## tetragonal Mo4BSi (101) surface [P4/mcc], 3.7 Å thin film
PBEsol results
DOS within ~0.2 eV of EF: 0.670 states/eV per atom

## hexagonal ScZrCu4Ga2 (11-20) surface [P-6m2], 4.2 Å thin film
PBEsol results
surface formation energy: 1.68 J/m²

## Y3Sb2Te [P-3m1], (11-20) surface, 8.6 Å film
r2SCAN results
surface formation energy: 1.03 J/m²

## tetragonal Mg2CdZnSe4 (100) surface [I-42m], 5.9 Å thin film
HSE06 results
calculated minimum direct band gap: 1.723 eV

## Nb3Ni [Pm-3n], neutral Nb-on-Ni antisite, 32-atom cell, Ni-rich
r2SCAN results
defect formation enthalpy ΔHf: 0.76 eV

## HfPd9Sn2 [P4/mmm], As substituting for Sn, 1 in 4
HSE06 results
remark: doubtful: it includes the strain energy of another functional's geometry
substitution energy E_sub: 1.60 eV

## trigonal Hf2TaS4Se2 [P-3m1], Cl_S (site 2 of 2), 1 out of 16
r2SCAN+D3(BJ) results
substitution energy E_sub: 0.11 eV

## orthorhombic SrCuCo2F8 (100) surface [Cmmm], 10.2 Å thin film
PBEsol results
WF: 5.88 eV

## stannite Cu2HgSnTe4, Sc_Sn, 1 out of 4
r2SCAN results
lattice constant a: 6.219 Å
lattice constant c: 12.49 Å
average of the 4 shortest interatomic distances from the doping site: 2.795 Å
lattice volume change on a per-atom basis: -0.304 %

## CdSb2 [P-3m1], (0001) surface, 11.0 Å film
LDA results
calculated band gap Eg: 0.00 eV

## TaVFe4 [F-43m]
r2SCAN+rVV10 results
DOS within ~0.4 eV of EF: 0.760 states/eV per atom
spin polarization near EF: 43.71 %
maximum local spin moment: 2.390 μB

## orthorhombic CaLa5Au6 [Immm]
HSE06 results
remark: doubtful: it includes the strain energy of another functional's geometry
ΔHf: -0.79 eV/atom